| formula | symmetry | theory | result |
|---|---|---|---|
| tetragonal Li₆Te₂S | I4/mmm, tetragonal | r2SCAN shifted to the HSE06 gap | refractive index at 589 nm (E ⊥ c) 2.20; index of refraction along c at a wavelength of 589 nm 2.23 |
| Li4CrAsO6 | C2 | r2SCAN+U | principal component of the electric field gradient at the chromium site 1.25 ×10²¹ V/m²; η of the EFG at Cr 0.20; magnitude of the Cr quadrupole coupling constant 4.55 MHz; highest nuclear quadrupole resonance frequency of chromium 2.29 MHz; principal component of the electric field gradient at the arsenic site -1.23 ×10²¹ V/m²; η of the EFG at As 0.55 |
| tetragonal Sr₂Au₃GaGe₄ | P4̄m2, tetragonal | r2SCAN meta-GGA | reflection dip wavelength λ_dip 400 nm; reflectance at the dip 45 % |
| Pm3MgAlS7 | P63 | r2SCAN meta-GGA | average electron effective mass 1.80 m_0 |
| RhCu5Zn2 | Pbam | r2SCAN meta-GGA | real permittivity ε′ at 633 nm -7.3; imaginary dielectric function ε2(633 nm) 23 |
| orthorhombic AgInHfTe₃ | Cmcm, orthorhombic | r2SCAN shifted to the HSE06 gap + spin-orbit coupling | refractive index at 589 nm for light polarized along a 4.04; b-axis refractive index at 589 nm 4.44; index of refraction along c at a wavelength of 589 nm 4.48 |
| tetragonal Mg₂NbPt₉ | P4/mmm, tetragonal | r2SCAN meta-GGA | average Bader volume of Mg 5.0 Å3; average Bader volume of Nb 11.3 Å3; average Bader volume of Pt 18.0 Å3 |
| rhombohedral RhIr(BO₃)₂ | R3̄, rhombohedral | r2SCAN meta-GGA | elastic constant C11 471 GPa; elastic constant C12 183 GPa; elastic constant C13 176 GPa; elastic constant C33 245 GPa; elastic constant C44 135 GPa; elastic constant C14 53.1 GPa |
| tetragonal ZnMnWO₆ | P4₂nm, tetragonal | r2SCAN+U | Zn 3d orbital occupancy per atom 9.9; Zn 3d-band center vs. VBM (occupied states) -4.40 eV; Mn 3d orbital occupancy per atom 4.7; Mn 3d-band center vs. VBM (occupied states) -4.23 eV; W 5d orbital occupancy per atom 2.9; W 5d-band center vs. VBM (occupied states) -4.71 eV |
| monoclinic Ge₂VO₆ | P2₁/c, monoclinic | r2SCAN+U | elastic constant C11 157 GPa; elastic constant C12 42.0 GPa; elastic constant C13 9.1 GPa; elastic constant C22 137 GPa; elastic constant C23 45.2 GPa; elastic constant C33 110 GPa |
| orthorhombic SrPt₂Au₁₀ | Fmmm, orthorhombic | r2SCAN meta-GGA | optical reflectivity R at 450 nm 50 %; optical reflectivity R at 550 nm 56 %; optical reflectivity R at 633 nm 59 %; optical reflectivity R at 650 nm 60 % |
| Rb4CeO4 | P-1 | r2SCAN meta-GGA | electron density-of-states effective mass 2.4 m_0; effective conduction band density of states (300 K) 9.3e+19 cm⁻³; energy separation between the two lowest conduction bands 0.05 eV; valence-band hole effective mass 7.7 m_0; hole DOS effective mass 7.8 m_0; valence band effective density of states Nv at 300 K 5.4e+20 cm⁻³ |